Formula	Symmetry	Case	Functional	Remark	Result
α-Al2O3	R-3c	Y on Al's site	DFT-HSE06	-	zero phonon line (electron capture at charge +1) 7.75 eV; relaxation energy (electron capture at charge +1) 1.61 eV; mean phonon energy (electron capture at charge +1) 83 meV; lower bound on the Huang Rhys factor (electron capture at charge +1) 19.4; classical barrier to nonradiative capture (electron capture at charge +1) 5.86 eV; emission peak if radiative (electron capture at charge +1) 6.14 eV
hydrolysis of the In–Sb bond in the InSb cluster model In(OH)2(H2O)-SbH2 by H2O in aqueous solution	-	hydrolytic cleavage in neat water with 3 additional explicit waters	ωB97M-V/SMD//B3LYP-D4	this method missed its lab check; the metal has fewer neighbors than in many solids, so may react far more easily than its film; the metal may hold too few waters; ωB97M-V's barriers on metals are below measured ones	Gibbs energy barrier at 25 °C (largest rise from the reactants or any minimum reached first) 129.9 kJ/mol; log10 of the Eyring rate per bond in s⁻¹ (25 °C, in pure water) -10.0
amorphous form of TaB2	-	equal spin-up and spin-down densities imposed	DFT-r2SCAN	a learned potential made the glass	mean Bader charge of B -0.72 e; mean Bader charge of Ta 1.44 e
thermal ALD Ru on Ru(0001), pulse sequence Ru(C5H5)(CO)2(C2H5) → CH3CH(CH3)OH	-	doses: 10 Pa for 2 s then 100 Pa for 10 s, with 5 s purges	a mean-field microkinetic model on optB88-vdW//rev-vdW-DF2 (worse than guessing on published processes)	this model missed its lab check; the model has no sink for the precursor's carbon, so any that stays limits growth; no growth of Ru, with solid C favoured; that may be false, as this functional puts deposition too far uphill	net Ru growth per cycle (100 °C) 0.00 atoms/nm²; net Ru growth per cycle (200 °C) 0.00 atoms/nm²; net Ru growth per cycle (300 °C) 0.00 atoms/nm²; net Ru growth per cycle (400 °C) 0.00 atoms/nm²
glassy InGaZnO4	-	In atom (neighbours O at 2.04, 2.18, 2.18 and 2.22 Å; nearest metal Zn at 2.83 Å; 2.55 Å from the defect) at an O vacancy holding one H (charge 0; as H on metal; the missing O was bonded to 1 In and 3 Zn; nearest metals Zn at 1.7 Å, Zn at 1.9 Å, Zn at 2.6 Å, In at 2.7 Å and Ga at 3.2 Å)	DFT-r2SCAN	a learned potential made the glass; this form is never the stable one in HSE06	net s spin on the atom (in its PAW sphere) 0.044 electrons; net p spin on the atom (in its PAW sphere) 0.049 electrons; net d spin on the atom (in its PAW sphere) 0.019 electrons
gaseous SiMe2(iBu)⁻	-	singlet, anion of: isobutyldimethylsilicon	ωB97X-D3(BJ)	-	shortest Si-C distance (center to ligand) 1.950 Å; longest Si-C distance (center to ligand) 1.957 Å; smallest C-Si-C angle 97 degrees; largest C-Si-C angle 98 degrees
amorphous indium gallium zinc oxide with an atomic ratio of In:Ga:Zn = 4:1:1	-	O atom (bonded to 3 In; 3.18 Å from the defect) at an O vacancy (charge +2; the missing O was bonded to 4 In; nearest metals In at 2.2 Å, In at 2.2 Å, In at 2.7 Å, In at 3.4 Å and In at 3.7 Å)	DFT-r2SCAN	not checked against measurements; a learned potential made the glass; includes a lasting rearrangement of the glass; without the cell's charged background, about 0.2 eV higher per unit of positive charge; with the core hole its sign may differ	initial-state O 1s binding-energy shift (relative to its element's mean in the defect-free film) 0.04 eV; initial-state O 1s binding-energy shift (relative to the same atom without the defect) -0.04 eV
amorphous In-Ga-Zn oxide (In:Ga:Zn = 2:1:1)	-	Ga atom (bonded to 4 O; 3.46 Å from the defect) at interstitial H (charge -1; as H on metal; nearest metals Zn at 1.5 Å, Ga at 2.1 Å, In at 2.6 Å, In at 3.2 Å and Ga at 3.5 Å)	DFT-r2SCAN	such values missed their lab check; a learned potential made the glass; usually not the lowest form at this charge	quadrupole coupling C_Q of ⁷¹Ga 34.5 MHz; field-gradient asymmetry η 0.05